diamond cubic Si in Fd-3m, Zn on Si's site, net spin 2 μB at charge 0 and 1 μB at charge -1 by HSE06 (remark: the spin is unsure; such values missed their lab check) → effective phonon energy at charge 0, 0/-1 configuration coordinate 19 meV, energy released on relaxing charge state -1 from the equilibrium geometry of charge state 0 to its own 0.14 eV, Huang–Rhys factor in charge state -1, starting from the geometry of charge state 0 5.9, effective phonon energy at charge -1, 0/-1 configuration coordinate 24 meV
monoclinic HfO2 in P21/c, In on Hf's site, net spin 1 μB at charge 0 and 0 μB at charge -1 by DD-r2SCAN (remark: the same atoms are lower as another defect; such values missed their lab check) → effective phonon energy at charge 0, 0/-1 configuration coordinate 28 meV, energy released on relaxing charge state -1 from the equilibrium geometry of charge state 0 to its own 1.50 eV, Huang–Rhys factor in charge state -1, starting from the geometry of charge state 0 43, effective phonon energy at charge -1, 0/-1 configuration coordinate 31 meV, emission linewidth at 0 K for electron capture by the 0 charge state 0.60 eV
monoclinic Ga2O3, substitutional Cr impurity at the Ga site, Ga site with 6 O ligands, mean bond length 2.00 Å, net spin moment 1 μB when the charge is +2 and 2 μB when it is +1, metastable geometry at charge +2 by r2SCAN (remark: may be a broken-symmetry spin state; one charge would lose its carrier to a band; such values missed their lab check) → effective phonon energy at charge +2, +2/+1 configuration coordinate 33 meV, energy released on relaxing charge state +1 from the equilibrium geometry of charge state +2 to its own 0.72 eV, Huang–Rhys factor in charge state +1, starting from the geometry of charge state +2 15, effective phonon energy at charge +1, +2/+1 configuration coordinate 39 meV, emission linewidth at 0 K for electron capture by the +2 charge state 0.49 eV
HfZrO4 in Pc, no. 7, substitutional Ga impurity at the Hf site, M_tot = 1 μ_B at q = 0, M_tot = 0 μ_B at q = -1 by r2SCAN (remark: the same atoms are lower as another defect; such values missed their lab check) → effective phonon energy at charge 0, 0/-1 configuration coordinate 26 meV, energy released on relaxing charge state -1 from the equilibrium geometry of charge state 0 to its own 1.12 eV, Huang–Rhys factor in charge state -1, starting from the geometry of charge state 0 28, effective phonon energy at charge -1, 0/-1 configuration coordinate 34 meV, emission linewidth at 0 K for electron capture by the 0 charge state 0.55 eV
wurtzite GaN in P6_3mc, no. 186, F interstitial, M_tot = 1 μ_B at q = 0, M_tot = 0 μ_B at q = -1 by r2SCAN (remark: one charge is never the lowest (negative U); such values missed their lab check) → effective phonon energy at charge 0, 0/-1 configuration coordinate 19 meV, energy released on relaxing charge state -1 from the equilibrium geometry of charge state 0 to its own 1.89 eV, Huang–Rhys factor in charge state -1, starting from the geometry of charge state 0 45, effective phonon energy at charge -1, 0/-1 configuration coordinate 40 meV